Within rev-vdW-DF2, SiF3 adsorbed on the Ru (0001) facet is found to have a q_ads (Bader) of -0.19 e, a change in work function due to adsorption of one adsorbate per 1.02 nm² of 0.46 eV and a highest harmonic wavenumber of the adsorbate of 866 1/cm.

the SF6 adsorption complex on OH-covered amorphous SiO2, with 4.1 OH groups/nm² (not dissociated, surface concentration 0.69E14 cm-2) was studied in r2SCAN+rVV10 (remark: one small patch, and a learned potential made the glass; the surface is metastable, as it has a lower form), where its adsorbate net charge from Bader analysis equals -0.02 e and its vacuum level shift upon adsorption equals -0.05 eV.

Within rev-vdW-DF2, Rh(acac)3 adsorbed on Rh(111) precovered with 2.5 CH3 per nm² (1.57 nm² cell, acac: acetylacetonate) (remark: the search may have missed a lower arrangement of the layer) is found to have a q_ads (Bader) of -0.78 e, a ΔWF on adsorption of -0.72 eV and a highest harmonic wavenumber of the adsorbate of 3111 1/cm.

Ir(EtCp)(chd) adsorbed on Ir(111) precovered with 7.4 O per nm² (1.61 nm² cell, chd: 1,3-cyclohexadiene) was studied in rev-vdW-DF2 (remark: includes a transfer of charge that depends on the cell, and is probably overstated; an adsorbed state may be short-lived), where its q_ads (Bader) equals 0.50 e, its ΔWF on adsorption equals -1.47 eV and its highest harmonic wavenumber of the adsorbate equals 3156 1/cm.

Within rev-vdW-DF2, Mo(CH3NCH2)(N(CH3)2)3 adsorbed on Mo(110) precovered with 9.1 C per nm² (simulation cell of 1.75 nm² in the surface plane) (remark: the surface itself rearranges; the layer has a lower arrangement that the search missed; may include a further rebuilding of the surface) is found to have a q_ads (Bader) of 0.22 e, a ΔWF on adsorption of -1.46 eV and a highest harmonic wavenumber of the adsorbate of 3085 1/cm.

Within r2SCAN+rVV10, Zr(NEtMe)4 adsorbed on bare Si(100), with buckled dimers (p(2×2)) (coverage 0.42 per nm², intact) (remark: partly dissociated, with a bond stretched by over 18%) is found to have an adsorbate net charge from Bader analysis of -0.27 e and a vacuum level shift upon adsorption of -1.03 eV.

SiMeCl3 adsorbed on bare TiN(100) (not dissociated, surface concentration 0.86E14 cm-2) was studied in r2SCAN+rVV10 (remark: at best metastable, as a reacted form is lower in r2SCAN+rVV10), where its adsorbate net charge from Bader analysis equals -0.04 e and its adsorbate-induced work-function shift, Δφ equals 0.66 eV.